Computed values

We ran r2SCAN+U on cubic Li4CeCu3F12 (Im-3) and found that its 5d orbital population per Ce atom (occupied states) is 0.9, its centroid of the occupied Ce 5d PDOS (EF = 0) is -6.50 eV, its 4f orbital population per Ce atom (occupied states) is 1.2, its centroid of the occupied Ce 4f PDOS (EF = 0) is -0.66 eV, its 3d orbital population per Cu atom (occupied states) is 9.6 and its centroid of the occupied Cu 3d PDOS (EF = 0) is -2.49 eV.
When K5O2Cl (I4/mcm) is calculated with r²SCAN, the 3p orbital population per K atom (occupied states) is 6.0, the DOS-weighted average of E − E_VBM over occupied K 3p states is -13.78 eV, the 2p orbital population per O atom (occupied states) is 5.4, the DOS-weighted average of E − E_VBM over occupied O 2p states is -0.39 eV, the 3p orbital population per Cl atom (occupied states) is 5.8 and the DOS-weighted average of E − E_VBM over occupied Cl 3p states is -4.27 eV.
We ran r²SCAN on tetragonal Li2Sr4Si4ON8 (P4/mnc) and found that its 3p orbital population per Si atom (occupied states) is 1.2, its DOS-weighted average of E − E_VBM over occupied Si 3p states is -5.11 eV, its 2p orbital population per O atom (occupied states) is 5.4, its DOS-weighted average of E − E_VBM over occupied O 2p states is -2.59 eV, its 2p orbital population per N atom (occupied states) is 4.7 and its DOS-weighted average of E − E_VBM over occupied N 2p states is -2.80 eV.
We ran r2SCAN+rVV10 on monoclinic C15H16Cl4S2Sn (C2/c) and found that its 5s orbital population per Sn atom (occupied states) is 1.1, its DOS-weighted average of E − E_VBM over occupied Sn 5s states is -8.45 eV, its 5p orbital population per Sn atom (occupied states) is 1.8, its 2p orbital population per C atom (occupied states) is 3.1, its 1s orbital population per H atom (occupied states) is 0.7 and its DOS-weighted average of E − E_VBM over occupied H 1s states is -5.60 eV.